First-principles data

Task: estimate the vdW-DF-cx result for MnCoNiLi$_{3}$O$_{6}$ (C2, monoclinic).
Answer: energy of formation -1.69 eV/atom